Task: estimate the r²SCAN result for Ti2MnAl3 (P63/mmc).
Answer: quadrupole coupling size (Mn) 8.06 MHz, highest NQR line (Mn) 2.27 MHz, field gradient Vzz (Al) -1.37 ×10²¹ V/m², field gradient's asymmetry (Al) 0.79, quadrupole coupling size (Al) 4.86 MHz and highest NQR line (Al) 1.33 MHz

Q: What does r²SCAN give for La4MgSn12 (Im-3m)?
A: The bulk modulus is 58 GPa.

Q: What does r2SCAN+rVV10 give for Y5Mn2Te2 (Cmcm)?
A: The states at the Fermi level is 0.51 per eV per atom.

Q: What does r²SCAN give for Mg2ZnIn (I4/mmm)?
A: The reflectance (450 nm) is 84 %, the reflectance (550 nm) is 82 %, the reflectance (633 nm) is 76 % and the reflectance (650 nm) is 75 %.

Q: What does r²SCAN give for Mg2Rh5B4 (Fmmm)?
A: The reflectance (450 nm) is 46 %, the reflectance (550 nm) is 46 %, the reflectance (633 nm) is 51 % and the reflectance (650 nm) is 52 %.

Q: What does r²SCAN give for Ca3Ni2Sn3 (Cmcm)?
A: The permittivity at 633 nm (ε1) is 0.21 and the permittivity at 633 nm (ε2) is 15.

Task: estimate the r²SCAN result for Y2Pd2O5 (P42/m).
Answer: gap slope with pressure 10.4 meV/GPa, calculated gap slope with log volume -1.62 eV, calculated least direct gap slope with log volume -1.79 eV and hydrostatic bulk modulus 156 GPa

Q: What does r²SCAN give for MgNi5P3 (Cmcm)?
A: The states at the Fermi level is 0.41 per eV per atom.